Calculated properties

(101)-oriented α-cristobalite SiO2 with 4.9 single surface silanol groups per square nanometer, etch step (*O)3SiF + HF(g) → (*O)2SiF2 + *OH (HF breaking the Si-O back bond; biaxially strained by -4%), A_cell = 1.50 nm² by transition-state theory on rev-vdW-DF2//r2SCAN+rVV10 (remark: r2SCAN+rVV10 missed its lab check on barriers) → common logarithm of the rate in s⁻¹ per empty site for crossing the barrier from the gas at 1 Torr and 250 °C -6.4, common logarithm of the rate in s⁻¹ per empty site for crossing the barrier from the gas at 1 Torr and 600 °C -2.8, log₁₀ of the surface reaction rate constant k (s⁻¹) from the adsorbed state at 25 °C -13.2, log₁₀ of the surface reaction rate constant k (s⁻¹) from the adsorbed state at 250 °C -2.3, log₁₀ of the surface reaction rate constant k (s⁻¹) from the adsorbed state at 600 °C 3.6
amorphous In-Zn-O with In:Zn = 5:1, O atom (bonded to 4 In; 3.40 Å from the defect) at an O vacancy with one H 4.1 Å away (charge +1; as H on metal; the missing O was bonded to 4 In; the metals nearest to the vacant site are In at 2.2 Å, In at 2.3 Å, In at 2.5 Å, In at 2.7 Å and Zn at 2.9 Å) by LAK on r2SCAN geometries (remark: such values missed their lab check; a learned potential made the glass; the sign means little, as η is near 1) → ¹⁷O NMR quadrupolar coupling parameter C_Q -2.79 MHz
Mo (Im-3m), Si-C pair (Si on Mo's site and interstitial C), 108-site supercell, 3.54 Å apart, sharing 2 host neighbours, C beside 6 Mo by RPBE on rescaled r2SCAN geometries (remark: not checked against measurements; the interaction reaches far, so further shells and periodic images may matter) → binding energy of the complex (positive if association is favoured) 0.090 eV
amorphous 2:3:1 indium-gallium-zinc oxide, O atom (bonded to 3 In and 1 Ga at 1.91 to 2.39 Å), pristine structure from quench run 5 by LAK on r2SCAN geometries (remark: such values missed their lab check; a learned potential made the glass; the sign means little, as η is near 1) → ¹⁷O NMR quadrupolar coupling parameter C_Q -3.86 MHz
GaN, substitutional Na impurity at the Ga site (NaGa), q = -2, C3v by PBEsol at r2SCAN's lattice → average Na–N bond length over 4 bonds to the defect Na 2.199 angstrom
H interstitial in amorphous In-Ga-Sn-Zn-O with atomic ratio In:Ga:Sn:Zn = 2:1:1:2, mean over O sites whose first shell is 3 In + 1 Ga by r²SCAN (remark: a learned potential made the glass; not checked against measurements) → ΔE vs the average O site for the +1 charge state 0.07 eV
AP-stacked bilayer PtS2 along the sliding path from AbC AcB to AbC BaC, vertical pressure Pz = 4 GPa, site labels in bottom-up order, uppercase anions by rev-vdW-DF2 (remark: not checked against measurements) → maximum shear stress along the interlayer sliding path 1286 MPa
InP, P on the In site (PIn), spin magnetic moments of 0 and 1 μB in charge states +2 and +1, respectively by HSE06 (remark: such barriers missed their lab check, and real ones can be far lower) → Marcus barrier height for electron trapping at the defect with charge +2 0.00 eV, classical hole-capture energy barrier from the crossing of the configuration-coordinate curves, initial charge +1 0.10 eV, Marcus barrier for hole capture in charge state +1 0.21 eV
Al,Ta co-doped antipolar orthorhombic Pbca Hf0.5Zr0.5O2 with 6.25% Al and 6.25% Ta on the cation sites, εxx = εyy = 0% referred to the polar phase's (001) plane, this phase's own lowest-energy orientation, one SQS realization, Hf14Zr14Al2Ta2O64 by PBEsol (remark: not checked against measurements) → ΔE relative to the polar Pca2_1 film 9.9 meV per formula unit
wurtzite AlN(0001) film sandwiched between two Pt(111) electrodes under short-circuit boundary conditions, 8 cation planes thick, fcc Pt strained to fit the film, abrupt single-domain model, with 1/3 N removed and 1/3 O added for each outermost cation at its top interface, polarized toward the top interface by r2SCAN+rVV10 (remark: not checked against measurements; an electrode reconstructed) → normal component of the electric field within the film (negative if directed against the polarisation) -4.6 MV/cm
(Zn, Zr) co-doped layered hexagonal AlN with 16.7% Zn and 16.7% Zr on the cation sites, layers held flat, Al32Zn8Zr8N48 SQS supercell, one configuration, coherent with wurtzite (0001) at 0% biaxial strain by r²SCAN (remark: not checked against measurements) → unit-cell dimension a 3.225 angstrom, lattice constant c 4.665 angstrom
gaseous V(NtBu)H3, name: (tert-butylimido)trihydridovanadium by r2SCAN-D4//ωB97X-D3(BJ) (remark: not checked against measurements; lacks the spin-orbit correction) → AIE (cation rearranges) 6.77 eV
gaseous SnF3Br, name: bromotrifluorotin by binary-encounter-Bethe (BEB) theory on G0W0 levels//ωB97X-D3(BJ) (remark: not checked against measurements) → electron-impact ionization rate constant (Maxwellian EEDF, Te = 2 eV) 7.7e-17 m³/s, electron-impact ionization rate constant (Maxwellian EEDF, Te = 3 eV) 9.5e-16 m³/s, electron-impact ionization rate constant (Maxwellian EEDF, Te = 5 eV) 8.4e-15 m³/s, electron-impact ionization rate constant (Maxwellian EEDF, Te = 10 eV) 5.5e-14 m³/s
4H-SiC (No. 186), substitutional Cl impurity at the C site (ClC), 4H polytype, C(h) site, q = -1, no phonon-carrier scattering, defect concentration 1×10²⁰ cm⁻³ by PBEsol (partly with r2SCAN force constants) + T-matrix and Boltzmann transport (remark: the same calculation in r2SCAN missed its lab check on dopants that give free carriers; the defect's scattering is probably a little low; from a small supercell, whose images affect the defect strongly) → κL (⊥ c, 300 K) 195 W/(m·K), κL ∥ c at 300 K 173 W/(m·K)
amorphous In-Ga-O with In:Ga = 3:1, O atom (bonded to 3 In and 1 Ga; 3.61 Å from the defect) at an O vacancy (charge +2; the missing O was bonded to 2 In and 2 Ga; nearest metals Ga at 2.3 Å, In at 2.3 Å, Ga at 2.4 Å, In at 2.6 Å and Ga at 3.4 Å) by HSE06 on r2SCAN geometries (remark: such values missed their lab check; a learned potential made the glass; includes a lasting rearrangement of the glass) → ¹⁷O NMR quadrupolar coupling parameter C_Q -2.82 MHz
amorphous 3:2:1 indium-gallium-zinc oxide, O atom (bonded to 1 In, 1 Ga and 2 Zn; 3.87 Å from the defect) at interstitial H (charge +1; as a hydroxyl; nearest metals Ga at 2.5 Å, In at 2.6 Å, In at 2.8 Å, In at 3.1 Å and In at 3.3 Å) by HSE06 on r2SCAN geometries (remark: such values missed their lab check; a learned potential made the glass) → ¹⁷O NMR quadrupolar coupling parameter C_Q -2.50 MHz
WCl5 on bare C-type (bixbyite) Y2O3(111), associative (non-dissociative) adsorption at 0.52 nm⁻² by r2SCAN+rVV10 (remark: not checked against measurements) → adsorbate binding energy Eb (more negative = stronger binding) -4.41 eV
TiSi2 (Fddd), randomly placed Ar atoms on Si sites, 6.2 per 100 lattice sites, or 9% of the Si sites by r2SCAN on PBEsol geometries (remark: many defects may have changed form on relaxing) → approximate Ti share of the projected DOS at the Fermi level 81 %, approximate Si share of the projected DOS at the Fermi level 17 %, approximate Ar share of the projected DOS at the Fermi level 2 %
bare cubic TaN(100), distorted, C atom (bonded to 3 H and C) of intact adsorbed EtCOOH, coverage 0.65 per nm² by r2SCAN ΔSCF on r2SCAN+rVV10 geometries (remark: its lab check passed, but had no case like this; the thin slab distorts; the surface is metastable, as it has a lower form; the slab is probably too thin, so it may be 0.4 eV off; at best metastable, as a reacted form is lower) → EB(C 1s) (EF = 0, calibrated to one experimental line) 285.92 eV
H-passivated Si(111), reaction Si3H8(g) + H* → Si2H5* + SiH4(g) (exchange with a surface group; the molecule's Si atom gives one of its own H atoms to the leaving group, and takes the surface's) at a surface Si atom, A_cell = 1.15 nm² by transition-state theory on HSE06-D3(BJ)//r2SCAN+rVV10 (remark: not checked against measurements) → log_10 r for barrier crossing from the gas phase (r in s⁻¹ per unoccupied site, p = 1 Torr, T = 400 °C) -8.0, log_10 r for barrier crossing from the gas phase (r in s⁻¹ per unoccupied site, p = 1 Torr, T = 600 °C) -5.8, log_10 r for barrier crossing from the gas phase (r in s⁻¹ per unoccupied site, p = 1 Torr, T = 800 °C) -4.3, log_10 r for barrier crossing from the gas phase (r in s⁻¹ per unoccupied site, p = 1 Torr, T = 1000 °C) -3.3, log10 k for the surface reaction of the adsorbed reactant (k in s⁻¹, 400 °C) -0.2, log10 k for the surface reaction of the adsorbed reactant (k in s⁻¹, 600 °C) 2.6
amorphous organosilicate dielectric (SiCOH) containing one -CH3 group per silicon atom (simulated as Si22C22O33H66), reaction Si-CH3 + H2S → Si-SH + CH4 of one molecule with one Si-CH3 bond, bond length 1.84 Å at one typical site, attacked Si: O 1.62, 1.63, 1.63 Å, C 1.84 Å, leaving C neighbours 3 H and 1 Si, angles with the bond 111°, 111°, 111° by PBE0-D3(BJ) on r2SCAN+rVV10 geometries (remark: barely checked against measurements; the glass is a bond-switching model; probably about 0.2 eV too low, to judge by coupled cluster on molecules) → TS energy (relative to the isolated molecule and bare glass) 2.37 eV, barrier height from the molecule's lowest-energy configuration adjacent to the bond 2.64 eV
monoclinic Ga2O3, Al–Be defect pair (AlGa–BeGa), charge 0, spin 1/2, on the Ga site with 4 O at a mean 1.84 Å and the Ga site with 6 O at a mean 2.00 Å, about C1 symmetry, nucleus: Ga with 6 O at 1.92 to 2.08 Å, 2.08 Å from the atom with the most spin, the higher in isotropic coupling's size of 2 such by PBEsol on HSE06 geometries → CQ(⁶⁹Ga) 15.1 MHz, spin density integrated over the atom's Voronoi cell -0.006 electrons
dissociation of Ir(CH2CHCH2)(CO)3* into Ir(CO)3* and CH2CHCH2* on the Ir(111) surface precovered with CH2CHCH2 at 3.1 nm⁻², slab cell with a surface area of 1.61 nm² by r2SCAN+rVV10//rev-vdW-DF2 (remark: the same calculation in rev-vdW-DF2 missed its lab check on clean surfaces' barriers; the barrier may be far too high, as the path may not begin at the reactant's lowest pose) → Ea,app (from the gas-phase reactant) -2.89 eV
a Ge dangling bond (backed by three Ge) near the interface of GeO2 on Ge(001) (model 2), 2.3 Å into the Ge from interface 1, total charge 0, reaction: Ge• + H2 → Ge-H + H by RPBE (remark: one path at one site in one model; not checked against measurements) → reaction energy referenced to isolated reactants, with the products fully separated 1.69 eV